Within GW (G0W0 from HSE06), rhombohedral Ga₄In₃P₆As (R3m, rhombohedral) is found to have a calculated minimum direct energy gap of 1.766 eV. K2MoBr5I (I4mm) was studied in mBEEF, where its maximum local spin moment equals 1.783 Bohr magnetons.